Calculated properties

| Crystal | Symmetry | Case | Method | Density of states within about 0.2 eV of the Fermi energy [states/eV per atom] | avg. Fermi velocity vF [10⁵ m/s] | Energy relative to the unstrained structure [meV/atom] | Shear stress σs [GPa] |
|---|---|---|---|---|---|---|---|
| γ-MoC | P-6m2 | +1.8% shear strain between [0001] and [11-20] | PBEsol | 0.214 | 5.663 | 2.859 | 5.001 |